When perovskite BaTiO3 with 6 Sr for Ba and 6 Zr for Ti in 8 formula units (one quasi-random cell, stress-free, space group Cc, pseudocubic axes a ≤ b ≤ c) is calculated with PBEsol on r2SCAN+rVV10 geometries (remark: not checked against measurements), the average zirconium Born charge along a is 6.14 e, the mean Born effective charge Z*bb of Zr is 6.14 e, the Born effective charge along c averaged over all Zr ions is 5.99 e, the average titanium Born charge along a is 6.15 e, the mean Born effective charge Z*bb of Ti is 6.15 e and the Born effective charge along c averaged over all Ti ions is 5.41 e.

We ran r2SCAN-D4//ωB97X-D3(BJ) on the product complex of the gas-phase ligand exchange Nb(N(CH3)2)5 + Al(CH3)3 → Nb(N(CH3)2)4(CH3) + Al(N(CH3)2)(CH3)2 (spin multiplicity 1) (remark: not checked against measurements) and found that its enthalpy at 298 K with respect to the infinitely separated reactants is -70.6 kJ mol⁻¹.

We ran DFT-r2SCAN on B on Ga's site next to interstitial N in wurtzite GaN (P63mc) (charge +3, Cs symmetry, local vibrational mode: the 5th highest of 13, mostly of atoms other than the defect's N and B) and found that its harmonic vibrational frequency is 848 cm⁻¹ and its harmonic vibrational frequency with the defect's ¹⁴N replaced by ¹⁵N is 846 cm⁻¹.

We ran DFT-r2SCAN on V impurity at the (10-12) symmetric tilt boundary with [1-210] tilt axis in hexagonal close-packed Ru (most favorable segregation site, 1 solute per 0.69 nm²) and found that its distance from the V solute to the nearest Ru atom is 2.49 Å, its Q_Bader(V solute) is 1.14 e and its Voronoi cell volume of the V solute is 12.6 Å^3.